First-principles data

We ran r2SCAN50 on ordered Hg0.5Zn0.5Se0.5S0.5 (Cc) and found that its formation energy referenced to the I-42d phases of HgZnS2 and HgZnSe2 is 3.930 meV atom⁻¹.